Simulation summary

LAK on r²SCAN geometries gives an O atom (bonded to 3 Ga; 3.68 Å from the defect) at interstitial H (charge +1; as a hydroxyl; nearest metals Ga at 2.5 Å, Ga at 2.5 Å, Ga at 2.7 Å, Ga at 2.9 Å and Ga at 3.1 Å) in amorphous Ga2O3 (remark: such values missed their lab check; a learned potential made the glass) a nuclear quadrupole coupling constant C_Q of ¹⁷O of 4.38 MHz.
HSE06 on r²SCAN geometries predicts that an O atom (bonded to 1 In and 2 Zn at 1.87 to 2.11 Å) in amorphous InZnO_x (In/Zn = 1/1) (defect-free, melt-quenched sample 5) (remark: such values missed their lab check; a learned potential made the glass) has a nuclear quadrupole coupling constant C_Q of ¹⁷O of 5.27 MHz.
LAK on r²SCAN geometries predicts that an O atom (bonded to 1 In, 1 Ga and 2 Zn; 2.75 Å from the defect) at an O vacancy (charge +2; the missing O was bonded to 2 In and 1 Zn; nearest metals In at 2.3 Å, In at 2.5 Å, Zn at 2.8 Å, Ga at 2.9 Å and Ga at 3.0 Å) in amorphous 2:1:3 indium-gallium-zinc oxide (remark: such values missed their lab check; a learned potential made the glass) has a nuclear quadrupole coupling constant C_Q of ¹⁷O of -4.15 MHz.
HSE06 on r²SCAN geometries predicts that an O atom (of a hydroxyl; neighbours Ga at 1.85 Å (which has 4 O), In at 2.25 Å (4 O); H at 0.973 Å; 0.97 Å from the defect) at interstitial H (charge -1; as a hydroxyl; nearest metals Ga at 2.5 Å, Ga at 2.6 Å, In at 2.7 Å, In at 3.2 Å and Ga at 3.2 Å) in amorphous In-Ga oxide (In:Ga = 1:2) (remark: such values missed their lab check; a learned potential made the glass; metals trap two of the electrons, and in HSE06 such forms are almost never as stable as charge +1) has a nuclear quadrupole coupling constant C_Q of ¹⁷O of -6.56 MHz and a η_Q of 0.85.
DFT (r2SCAN) gives an O atom (bonded to 3 Ga; 3.22 Å from the defect) at an O vacancy (charge 0; the missing O was bonded to 2 Ga and 2 Zn; nearest metals Zn at 1.6 Å, Zn at 1.6 Å, Ga at 1.9 Å, Ga at 2.5 Å and Ga at 3.5 Å) in amorphous GaZnO_x (Ga/Zn = 2/1) (remark: such values missed their lab check; a learned potential made the glass) a nuclear quadrupole coupling constant C_Q of ¹⁷O of 4.97 MHz and a η_Q of 0.44.
DFT (r2SCAN) gives an O atom (neighbours Zn at 1.95 Å (which has 4 O), Zn at 2.00 Å (4 O), In at 2.10 Å (5 O), Zn at 2.45 Å (3 O); 3.34 Å from the defect) at an O vacancy (charge 0; the missing O was bonded to 1 In and 2 Zn; nearest metals Zn at 1.6 Å, Zn at 1.6 Å, In at 1.9 Å, Zn at 3.3 Å and Zn at 3.4 Å) in amorphous InZnO_x (In/Zn = 1/2) (remark: such values missed their lab check; a learned potential made the glass) a nuclear quadrupole coupling constant C_Q of ¹⁷O of -1.22 MHz and a η_Q of 0.66.
DFT (r2SCAN) predicts that an O atom (bonded to 3 Ga; 3.26 Å from the defect) at an O vacancy (charge 0; the missing O was bonded to 3 Ga; nearest metals Ga at 1.4 Å, Ga at 1.9 Å, Ga at 2.3 Å, In at 3.4 Å and Ga at 3.7 Å) in amorphous InGaO_x (In/Ga = 1/1) (remark: such values missed their lab check; a learned potential made the glass) has a nuclear quadrupole coupling constant C_Q of ¹⁷O of 4.02 MHz and a η_Q of 0.56.
HSE06 on r²SCAN geometries gives an O atom (bonded to 3 Ga; 3.78 Å from the defect) at an O vacancy (charge +2; the missing O was bonded to 2 Ga and 1 Zn; nearest metals Ga at 2.1 Å, Ga at 2.5 Å, Zn at 2.6 Å, Ga at 2.9 Å and Ga at 3.3 Å) in amorphous GaZnO_x (Ga/Zn = 5/1) (remark: such values missed their lab check; a learned potential made the glass; includes a lasting rearrangement of the glass; the sign means little, as η is near 1) a nuclear quadrupole coupling constant C_Q of ¹⁷O of 4.31 MHz.
LAK on r²SCAN geometries predicts that an O atom (bonded to 1 In, 1 Ga and 1 Zn; 2.93 Å from the defect) at an O vacancy holding one H (charge +1; as H on metal; the missing O was bonded to 2 In and 1 Ga; nearest metals Ga at 1.8 Å, In at 2.5 Å, In at 2.5 Å, Zn at 3.2 Å and In at 3.6 Å) in amorphous In-Ga-Zn oxide (In:Ga:Zn = 5:1:6) (remark: such values missed their lab check; a learned potential made the glass) has a nuclear quadrupole coupling constant C_Q of ¹⁷O of 4.30 MHz.
LAK on r²SCAN geometries gives an O atom (bonded to 4 In; 2.80 Å from the defect) at an O vacancy (charge 0; the missing O was bonded to 3 In; nearest metals In at 1.7 Å, In at 2.1 Å, In at 3.4 Å, In at 3.6 Å and In at 3.8 Å) in amorphous InZnO_x (In/Zn = 2/1) (remark: such values missed their lab check; a learned potential made the glass; it may ionize in a larger cell) a nuclear quadrupole coupling constant C_Q of ¹⁷O of -1.05 MHz.
LAK on r²SCAN geometries gives an O atom (bonded to 1 In, 1 Ga and 1 Zn; 3.62 Å from the defect) at an O vacancy holding one H (charge -1; as H on metal; the missing O was bonded to 1 In, 2 Ga and 1 Zn; nearest metals Zn at 1.6 Å, Ga at 2.0 Å, Ga at 2.1 Å, In at 2.5 Å and Ga at 2.9 Å) in amorphous In-Ga-Zn oxide (In:Ga:Zn = 2:3:1) (remark: such values missed their lab check; a learned potential made the glass; it may ionize in a larger cell; metals trap two of the electrons, and in HSE06 such forms are almost never as stable as charge +1) a nuclear quadrupole coupling constant C_Q of ¹⁷O of 3.69 MHz.
HSE06 on r²SCAN geometries gives an O atom (bonded to 2 Ga and 1 Zn; 2.81 Å from the defect) at interstitial H (charge +1; as a hydroxyl; nearest metals Zn at 2.4 Å, In at 2.5 Å, Zn at 2.6 Å, Ga at 2.8 Å and Zn at 3.5 Å) in amorphous In-Ga-Zn oxide (In:Ga:Zn = 1:3:2) (remark: such values missed their lab check; a learned potential made the glass) a nuclear quadrupole coupling constant C_Q of ¹⁷O of 5.75 MHz.